At the MACE-MPA-0 (machine-learned potential) level, orthorhombic Ru3Pd2Ge2Si3 (No. 65) shows a lowest optical phonon at the zone centre (negative if imaginary) of -47.34 cm⁻¹.

According to DFT (PBEsol), orthorhombic platinum monosilicide (No. 59) (remark: doubtful) has a density of states within about 0.2 eV of the Fermi level of 0.125 states/eV per atom.